First-principles data

compound, space group, case, method, average phonon linewidth as a percentage of frequency at 300 K from a BTE calculation with a machine learning potential (MLP) [%]
CsZn3PBr4, P3m1, temperature: 300, "Boltzmann equation in PET-MAD, on a structure that the potential relaxed and DFT didn't", 26.5
BaTe2O5, P21/c, temperature: 300, "Boltzmann equation in PET-MAD, on a structure that the potential relaxed and DFT didn't", 8.7
galenobismutite (PbBi2S4), -, temperature: 300, "Boltzmann equation in PET-MAD, on a structure that the potential relaxed and DFT didn't", 12.7
BaB2O4, R-3c, temperature: 300, "Boltzmann equation in PET-MAD, on a structure that the potential relaxed and DFT didn't", 8.1
CsScO2, Pna21, temperature: 300, "Boltzmann equation in PET-MAD, on a structure that the potential relaxed and DFT didn't", 10.0
Na3TlGeO4, Cc, temperature: 300, "Boltzmann equation in PET-MAD, on a structure that the potential relaxed and DFT didn't", 8.1
Na4MgCr3O12, P-3, temperature: 300, "Boltzmann equation in PET-MAD, on a structure that the potential relaxed and DFT didn't", 13.3
Rb4MgI3Br3, R3c, temperature: 300, "Boltzmann equation in PET-MAD, on a structure that the potential relaxed and DFT didn't", 8.9
rock salt PbTe, -, temperature: 300, "Boltzmann equation in PET-MAD, on a structure that the potential relaxed and DFT didn't", 12.7